Simulation summary

Within MACE-MPA-0 (machine-learned potential), the Pd-Au compound PdAu in Imma is found to have an E_f of -0.07 eV per atom.